With r²SCAN, we obtain for dissolved Ta in HfC (Fm-3m) (element-rich limits at μi = μi(pure element) or where a vacancy formation energy reaches zero, other compounds neglected) (remark: this method missed its lab check) an equilibrium activation energy for diffusion by the Hf vacancy mechanism, relative to its most stable site (Hf-rich limit) of 14.54 eV and an activation energy for Hf-vacancy-mediated diffusion at equilibrium under C-rich conditions, referenced to the most stable site of 13.10 eV.